Calculated properties

ωB97M(2)//PBE0-D3(BJ) predicts that the gas-phase reaction TiCp(OMe)3 + H2 → TiH(OMe)3 + CpH (remark: not checked against measurements) has a reaction enthalpy at 298 K of 144.9 kJ/mol. rev-vdW-DF2//PBE0-D3(BJ) gives the gas-phase reaction Al(N(CH3)2)2(EtCp) → Al(cyclo[C(CH2)CHCHCHCH])(N(CH3)2)2 + CH3 (remark: not checked against measurements) a reaction enthalpy at 298 K of 296.9 kJ/mol. PBE0-D3(BJ)//ωB97X-D3(BJ) predicts that the gas-phase silylation RhCl3 + SiH4 → Rh(SiH3)Cl2 + HCl (remark: not checked against measurements; a ground state's spin is unsure) has an enthalpy of reaction at 298 K of -100.0 kJ/mol. PBE0-D3(BJ)//ωB97X-D3(BJ) predicts that the gas-phase oxidative addition Pt(CH3)2(cod) + HCl → PtH(CH3)2(cod)Cl (cod: 1,5-cyclooctadiene) (remark: the same calculation in ωB97M-V missed its lab check on transition metals' reaction enthalpies; a species has a lower, rearranged form; the path may end in a higher isomer of the product) has an enthalpy of reaction at 298 K of -7.7 kJ/mol. ωB97M-V//PBE0-D3(BJ) gives the gas-phase reaction BH2Br → BHBr + H (remark: not checked against measurements) a reaction enthalpy at 298 K of 441.1 kJ/mol. RPBE//PBE0-D3(BJ) gives the gas-phase reaction AlH2(CH3) → Al(CH3) + H2 (remark: the same calculation in ωB97M-V missed its lab check) a reaction enthalpy at 298 K of 99.3 kJ/mol. PW6B95-D3(BJ)//ωB97X-D3(BJ) gives the formation of MoOCl₂ and HCl from MoOCl₃ and a free H atom via gas-phase abstraction (remark: the same calculation in ωB97M-V missed its lab check on transition metals' reaction enthalpies) an enthalpy of reaction at 298 K of -101.0 kJ/mol. PW6B95-D3(BJ)//ωB97X-D3(BJ) predicts that the gas-phase oxidative addition of SiH₂Cl₂ to Rh(acac) to form RhH(SiHCl₂)(acac) (acac: acetylacetonate) (remark: the same calculation in ωB97M-V missed its lab check on transition metals' reaction enthalpies; a ground state's spin is unsure; the bond is only partly broken in the product) has an enthalpy of reaction at 298 K of -210.2 kJ/mol. r2SCAN-D4//PBE0-D3(BJ) gives the gas-phase reaction Hf(NEtMe)4 + H2S → Hf(NEtMe)3(SH) + HNEtMe (remark: not checked against measurements) a reaction enthalpy at 298 K of -47.1 kJ/mol. r2SCAN-D4//ωB97X-D3(BJ) gives the formation of MoBr₃ and HBr from MoBr₄ and a free H atom via gas-phase abstraction (remark: the same calculation in ωB97M-V missed its lab check on transition metals' reaction enthalpies) an enthalpy of reaction at 298 K of -64.6 kJ/mol. CCSD(T)//PBE0-D3(BJ) gives the gas-phase reaction BiH2(NEt2) → BiH + HNEt2 (remark: not checked against measurements; spin-orbit coupling is treated only roughly) a reaction enthalpy at 298 K of -24.0 kJ/mol. ωB97M-V//ωB97X-D3(BJ) predicts that gas-phase ligand exchange between ZrCl₄ and AlH(CH₃)₂ to form ZrHCl₃ and Al(CH₃)₂Cl (remark: not checked against measurements) has an enthalpy of reaction at 298 K of 22.3 kJ/mol, a ΔGr at 1 bar and 100 °C of 16.9 kJ/mol, a ΔGr at 1 bar and 200 °C of 15.2 kJ/mol, a ΔGr at 1 bar and 300 °C of 13.5 kJ/mol and a ΔGr at 1 bar and 400 °C of 11.8 kJ/mol. ωB97M(2)//PBE0-D3(BJ) gives the gas-phase reaction cyclo[C(CHCH2)CHCHCHCHCH] → cyclo[C(CCH2)CHCHCHCHCH] + H a reaction enthalpy at 298 K of 433.6 kJ/mol. CCSD(T)//PBE0-D3(BJ) gives the gas-phase reaction MoBr5 + SiH4 → MoHBr4 + SiH3Br (remark: not checked against measurements) a reaction enthalpy at 298 K of -22.3 kJ/mol. rev-vdW-DF2//PBE0-D3(BJ) gives the gas-phase reaction ZrBr3 → ZrBr2 + Br (remark: not checked against measurements; a ground state's spin is unsure) a reaction enthalpy at 298 K of 448.9 kJ/mol. r2SCAN-D4//ωB97X-D3(BJ) predicts that the protolytic elimination of HCl from InCl₃ + HCOOH to form In(HCOO)Cl₂ in the gas phase has an enthalpy of reaction at 298 K of -6.3 kJ/mol. PW6B95-D3(BJ)//ωB97X-D3(BJ) gives the gas-phase reaction MoOCl4 + Si(OH)(CH3)(OSiH3)2 → Mo(OSi(CH3)(OSiH3)2)(OH)Cl4 (second reactant: a molecular model of a silanol beside a methyl; surface modeled: a low-k organosilicate) (remark: not checked against measurements) an enthalpy of reaction at 298 K of 14.6 kJ/mol. ωB97M(2)//PBE0-D3(BJ) predicts that the gas-phase reaction AlEt3 + H2O → AlEt2(OH) + C2H6 (remark: not checked against measurements) has a reaction enthalpy at 298 K of -153.3 kJ/mol. r2SCAN-D4//PBE0-D3(BJ) predicts that the gas-phase reaction TaH5 + H2S → TaH4(SH) + H2 (remark: not checked against measurements) has a reaction enthalpy at 298 K of -147.7 kJ/mol. ωB97M(2)//PBE0-D3(BJ) gives the gas-phase reaction GaI3 + HF → GaFI2 + HI a reaction enthalpy at 298 K of 46.4 kJ/mol. CCSD(T)//ωB97X-D3(BJ) predicts that the protolytic elimination of HCl from WCl₆ + HCOOH to form W(HCOO)Cl₅ in the gas phase (remark: the same calculation in ωB97M-V missed its lab check on transition metals' reaction enthalpies) has an enthalpy of reaction at 298 K of 3.7 kJ/mol. CCSD(T)//PBE0-D3(BJ) gives the gas-phase reaction NbI3 → NbI2 + I (remark: not checked against measurements) a reaction enthalpy at 298 K of 283.0 kJ/mol. r2SCAN-D4//PBE0-D3(BJ) gives the gas-phase reaction AsEt3 + H2O → AsEt2(OH) + C2H6 (remark: not checked against measurements) a reaction enthalpy at 298 K of -29.6 kJ/mol. PBE0-D3(BJ) predicts that the gas-phase reaction Sb(OEt)3 → SbH(OEt)2 + MeCHO (remark: not checked against measurements) has a reaction enthalpy at 298 K of 119.5 kJ/mol and a reaction entropy at a temperature of 298 K and a pressure of 1 bar of 171 J/(mol K).